Computed values

* antipolar orthorhombic ZrO₂ (space group Pbca) in which gadolinium and titanium substitute for 6.25% and 3.12% of the cations, respectively, and 1.56% of the oxygen sites are left empty to compensate, fully relaxed Zr₂₉Gd₂TiO₆₃ supercell, one special quasi-random structure: DFT-LDA (remark: not checked against measurements) smallest of the three pseudocubic lattice parameters 5.016 angstrom, middle pseudocubic lattice parameter 5.035 angstrom, largest of the three pseudocubic cell lengths 5.220 angstrom